Simulation summary

1. Cd2Si2P3Sb (C2), on the lattice of Cd2Si2P3As: HISS calculated energy band gap 1.57 eV
2. C₄GeSi₃Ta₂ (I4̄m2), -3% (110) biaxial strain: r2SCAN average DOS within approximately ±0.2 eV of the Fermi level 0.540 states/eV per atom, average of the two in-plane principal stresses (tension taken as positive) -7.504 GPa
3. AlPtTi₆ (Pm3̄): PBEsol formation energy from the elements -0.45 eV atom⁻¹
4. K₂O₃Pb₂ (I2₁3): r2SCAN+rVV10 formation energy from the elements -1.45 eV atom⁻¹
5. Ag₂BaF₈Ti (P2/m), -0.75% (100) biaxial strain: B3PW91 calculated energy band gap 3.81 eV
6. F₆MnY (Fm3̄m): r2SCAN+SOC net spin moment 0.50 μB per atom
7. Al8P7As (F-43m): GFN1-xTB (tight binding) mean atomic volume 21.4 Å3/atom
8. Al₂AsGaP₂ (P3m1), uniaxial [112̄0] strain of +2%: PBEsol total energy per atom referenced to zero strain 3.004 meV per atom, stress along the uniaxial loading direction (positive for tension) 2.300 GPa
9. 3R-TaSe2 (R3m), at 2 GPa: LDA average DOS within approximately ±0.2 eV of the Fermi level 0.806 states/eV per atom, average Fermi velocity 2.776 10⁵ m/s
10. ZrCuSiAs-type AsLaOZn: r2SCAN lowest zone-center optical phonon frequency (negative if imaginary) 59.85 cm⁻¹, mean κ_lat (T = 300 K) 6.394 W/(m K), κ_L (⊥ c, 300 K) 7.837 W/(m K), direction-averaged lattice contribution to the thermal conductivity at 300 K with every element isotopically pure 6.446 W/(m K)
11. IInSe (C2/m): HSE06+D3 (remark: doubtful: two programs disagree under rVV10) lattice constant a 16.00 Å
12. Ge₃S₃SeSn₃Te₂ (Cm): PBEsol density 5.677 g/cm^3, mean distance to the closest neighbouring atom 2.670 Å, lattice constant a 17.90 Å, b lattice parameter 4.071 Å, lattice constant c 8.229 Å, angle between the a and c axes of the conventional cell 101.5 deg
13. CoNi (Pm3̄m): TM formation energy from the elements 0.15 eV atom⁻¹
14. Ga2AlBSb4 (P-42m): LDA mean atomic volume 25.0 Å3/atom
15. half-Heusler BiCoHf: PET-OMAD-S (machine-learned potential) longitudinal wave speed c_L in a polycrystal 4.123 km s⁻¹, transverse elastic wave velocity in the polycrystal 2.269 km s⁻¹, θ_D from the mean sound velocity 281.9 K
16. AsNbOs (F4̄3m): PBEsol shear modulus (VRH average) 73.54 GPa, Young's modulus (Voigt–Reuss–Hill average) 197.7 GPa, second-order elastic constant C11 290.7 GPa, second-order elastic constant C12 172.5 GPa, second-order elastic constant C44 85.09 GPa
17. Bi₆CaIn₃Sr₂ (C2/m), applied [001]–[010] shear of +1.5%: PBEsol lowest zone-center optical phonon frequency (negative if imaginary) 28.90 cm⁻¹
18. C₃Si₂Ta (P3m1), uniaxial [0001] strain of +1%: HSE06 mean atomic volume 11.7 Å3/atom
19. AsCdGe₂MgP₃ (P1), uniaxial [010] strain of +3%: rVV10 calculated smallest valence-to-conduction band gap at the same k-point 0.868 eV
20. LaYPd2 (Fm-3m), on the lattice of LaYAg2: r2SCAN average DOS within approximately ±0.2 eV of the Fermi level 0.684 states/eV per atom, average Fermi velocity 5.808 10⁵ m/s, directionally averaged bare plasma frequency 5.062 eV, direction-averaged ρλ 11.82 10⁻¹⁶ Ω m²
21. Hg₅Mg₂S₇ (R3m), applied [0001]–[11̄00] shear of +3%: HSE06 calculated energy band gap 0.99 eV
22. H₆LuNaRu (F4̄3m): HISS+SOC calculated energy band gap 4.68 eV
23. ordered Ga₀.₅Al₀.₅P (P3m1), uniaxial [112̄0] strain of +2%: PBEsol total energy per atom referenced to zero strain 3.177 meV per atom, stress along the uniaxial loading direction (positive for tension) 2.505 GPa
24. CaF2-type CoSi₂, +2% (110) biaxial strain: PBEsol electron-phonon coupling strength λ 0.424, conduction-electron mean free path at 300 K 9.484 nm
25. Br₆Li₂Te (P3̄1m): optB88-vdW directional harmonic mean hole mass ⟨1/m_h*⟩⁻¹ 1.882 mₑ, shear modulus (VRH average) 9.89 GPa, Young's modulus (Voigt–Reuss–Hill average) 25.05 GPa, second-order elastic constant C11 41.32 GPa, second-order elastic constant C12 10.99 GPa, second-order elastic constant C13 8.28 GPa
26. K₂MgTe₂ (Ibam): PET-OMAD-S+D3(BJ) (machine-learned potential) formation energy from the elements -1.02 eV atom⁻¹
27. Cs2Ag2TiSe4 (C222): r2SCAN+rVV10 electron effective mass 0.80 mₑ
28. PdTi (P4/nmm): AM05 average DOS within approximately ±0.2 eV of the Fermi level 1.035 states/eV per atom
29. AsGa₂InP₂ (Imm2): LDA directional harmonic mean hole mass ⟨1/m_h*⟩⁻¹ 0.139 mₑ
30. Au₄Si (I4̄2m), uniaxially strained by -4.5% along [110], zero transverse strain: PET-OMat-S (machine-learned potential) lowest zone-center optical phonon frequency (negative if imaginary) 26.45 cm⁻¹
31. B₂Ba₂MgS₆ (C2/m): TASK (remark: doubtful) directional harmonic mean hole mass ⟨1/m_h*⟩⁻¹ 0.839 mₑ
32. AlCNSi (P3m1), +2.4% (0001) biaxial strain: CHGNet 0.3.0+D3(BJ) (machine-learned potential) mean atomic volume 10.6 Å3/atom